Calculated properties

With PBEsol on HSE06 geometries, we obtain for the vacancy–Fe complex (V_Ga–Fe_Ga) in GaN (gallium mononitride) (charge -2, spin 3, about C1 symmetry, nucleus: Ga with 4 N at 1.93 to 1.95 Å, 3.21 Å from the atom with the most spin) (remark: not a gapped ground state in this method) a C_Q(⁶⁹Ga) of -3.87 MHz and a local spin population from Voronoi analysis of 0.013 electrons.